When intermetallic BaMgAl in #139 (+2% uniaxial strain along [110], other dimensions held) is calculated with r²SCAN (remark: without LO-TO splitting), the highest zone-center phonon is 284 cm-1. When Nb₃MoS₈ (niobium molybdenum sulfide) in #160 (+3% biaxial strain in the (0001) plane) is calculated with rVV10 (remark: without LO-TO splitting), the highest zone-center phonon is 366 cm-1. We ran PET-OMat-S (machine-learned potential) on intermetallic RuCuNiAl₃ in #156 (remark: without LO-TO splitting) and found that its highest zone-center phonon is 333 cm-1. When AlBP₂ in #115 (on the lattice of AlBAs2) is calculated with HSE06 (remark: without LO-TO splitting), the highest zone-center phonon is 644 cm-1. When Zn₂OSe in #156 (at 1 GPa) is calculated with r²SCAN (remark: without LO-TO splitting), the highest zone-center phonon is 485 cm-1. We ran r²SCAN on Mn₂C (manganese carbide) in #140 (remark: without LO-TO splitting) and found that its highest zone-center phonon is 406 cm-1. When ordered Sn₀.₀₆₂₅Ge₀.₇₅Si₀.₁₈₇₅ in #156 (+3% biaxial strain in the (0001) plane, other dimensions held) is calculated with PBEsol (remark: without LO-TO splitting), the highest zone-center phonon is 370 cm-1. When rhombohedral lanthanum aluminate is calculated with PBEsol (remark: without LO-TO splitting), the highest zone-center phonon is 755 cm-1. We ran r²SCAN on KZrF₅ (potassium zirconium fluoride) in #71 (remark: without LO-TO splitting) and found that its highest zone-center phonon is 598 cm-1. We ran HSE06+D3(BJ) on Hf₃Te₂ (hafnium telluride) in #139 (+1.5% biaxial strain in the (001) plane) (remark: without LO-TO splitting) and found that its highest zone-center phonon is 183 cm-1. We ran HSE06 on Sc₂TiSiC in #123 (remark: without LO-TO splitting) and found that its highest zone-center phonon is 644 cm-1. We ran PBEsol on Cd₂SnS₂Se in #156 (on the lattice of Pb2SnS2Se) (remark: doubtful: a control may not isolate what it is meant to, or may not be quite as described; without LO-TO splitting) and found that its highest zone-center phonon is 218 cm-1.